monoclinic Zn2Ta2O7 (space group C2/c) was studied in DFT-r2SCAN, where its energy above the ground-state hull equals 77 meV per atom, its cohesive energy equals 6.03 eV/atom, its mass density equals 6.76 g/cm3 and its DFT+SOC formation energy equals -2.504 eV/atom.
Within DFT-r2SCAN, orthorhombic Sr3Cu4Zn4 (space group Immm) is found to have an imaginary part of the interband dielectric function at 0.5 eV of 85, an imaginary part of the interband dielectric function at 0.75 eV of 38, an imaginary part of the interband dielectric function at 1 eV of 31, an imaginary part of the interband dielectric function at 1.25 eV of 27, an imaginary part of the interband dielectric function at 1.5 eV of 19 and an imaginary part of the interband dielectric function at 2 eV of 9.8.
Within DFT-HSE06, rhombohedral Sr2LaSbO6 (space group R-3) is found to have a theoretical bandgap of 5.6 eV.
The 193Ir Mössbauer spectrum of cubic ScMgIrZn (space group F-43m) was studied in DFT-r2SCAN, where its chemical isomer shift of Ir relative to iridium metal equals 1.49 mm/s and its Mössbauer quadrupole splitting of iridium equals 0.00 mm/s.
MgIrIn4 (space group I4/mcm) was studied in DFT-r2SCAN, where its incompressibility equals 78 GPa.
trigonal CeMg2Rh3 (space group P-3m1) was studied in DFT-r2SCAN, where its atomic volume equals 17 Å3/atom.
tetragonal Sc3TiPt4 (space group I4/mmm) was studied in DFT-r2SCAN, where its enthalpy of formation equals -1.2 eV/atom.
Within r2SCAN+rVV10, monoclinic Na3Bi2NpSe6 (space group C2/m) is found to have an enthalpy of formation of -1.1 eV/atom.
NaUSb2S6 (space group R3) was studied in r2SCAN+rVV10, where its magnetic moment equals 0.1 μB/atom.
monoclinic Cs2NaTl3I6 (space group C2/m) was studied in r2SCAN+rVV10, where its atomic volume equals 45 Å3/atom.
Within r2SCAN+rVV10, FrNbTe3 (space group P63mc) is found to have a ρλ along the worst axis of 148 ×10⁻¹⁶ Ω m².
Within DFT-r2SCAN, trigonal SrIn2Ge2 (space group P-3m1) is found to have a Bader volume averaged over Sr sites of 20.4 Å3, a Bader volume averaged over In sites of 25.2 Å3 and a Bader volume averaged over Ge sites of 31.5 Å3.
rhombohedral Sc4Ni2Cu (space group R-3m) was studied in DFT-r2SCAN, where its Bader volume averaged over Sc sites equals 12.5 Å3, its Bader volume averaged over Ni sites equals 27.1 Å3 and its Bader volume averaged over Cu sites equals 19.9 Å3.
Sc2ZrInN (space group P4/mmm) was studied in DFT-r2SCAN, where its first-neighbor distance r(Sc–N) equals 2.23 Å, its first-neighbor distance r(Zr–N) equals 2.25 Å and its first-neighbor distance r(Zr–In) equals 3.15 Å.
orthorhombic Cu8AlSi2 (space group Immm) was studied in DFT-r2SCAN, where its volume-specific absorption cross-section σ_abs/V of a small sphere in H₂O (400–700 nm) equals 21 μm²/μm³ and its volume-specific absorption cross-section σ_abs/V of a small sphere in H₂O (700–1350 nm) equals 3.4 μm²/μm³.
Within r2SCAN+rVV10, triclinic Ba2Te2S5 (space group P-1) is found to have a C44 of 12.5 GPa, a C55 of 7.7 GPa, a C66 of 20.8 GPa, a C14 of 4.7 GPa, a C15 of 7.4 GPa and a C16 of -5.0 GPa.
trigonal YInVCl6 (space group P-31c) was studied in r2SCAN+U+rVV10 shifted to the HSE06 gap, where its threshold energy for direct absorption of 1 per micrometer equals 3.94 eV, its theoretical optical absorption onset relative to Eg equals 0.08 eV, its threshold energy for direct absorption of 10 per micrometer equals 4.91 eV, its absorption coefficient at 589 nm from direct transitions equals 0.00 per μm and its theoretical maximum power conversion efficiency of a 0.5 μm thick solar cell from direct absorption equals 0.1 %.
orthorhombic Pa2Br8F (space group Immm) was studied in r2SCAN+rVV10, where its Fermi-level density of states equals 1.01 per eV per atom.
ErSb (space group Pm-3m) was studied in r2SCAN+rVV10, where its plasma energy ħω_p equals 4.14 eV, its rms Fermi velocity ⟨v_F²⟩^(1/2) equals 6.09 ×10⁵ m/s and its product of electrical resistivity ρ and carrier mean free path λ equals 18.9 ×10⁻¹⁶ Ω m².
Within DFT-r2SCAN, monoclinic Na2Cr2SnS6 (space group C2/m) is found to have a magnetic moment of 0.0 μB/atom.
Within DFT-r2SCAN, tetragonal AgCd2GaO4 (space group I-42m) is found to have an interband threshold energy Eib of 0.31 eV, a solar absorptance at zero transmittance of 85 %, a daylight transmittance of a 10 nm film of 81 %, an energy width ΔE of the hyperbolic window of 0.00 eV and an average interband ε₂ between 800 and 2500 nm of 1.8.
Within DFT-r2SCAN, Sr3Mg2In7 (space group R-3m) is found to have a ρλ along the worst axis of 24.5 ×10⁻¹⁶ Ω m².
Within DFT-r2SCAN, monoclinic Li2OsO5 (space group Cc) is found to have an average electron effective mass of 8.00 mₑ.
orthorhombic BaCuScTeSe2 (space group Cmcm) was studied in r2SCAN+rVV10, where its bandgap pressure coefficient αP equals -7.2 meV/GPa, its theoretical band gap volume deformation potential equals 0.33 eV, its theoretical change in the smallest direct energy gap per unit volumetric strain equals -0.34 eV and its bulk modulus B equals 46.2 GPa.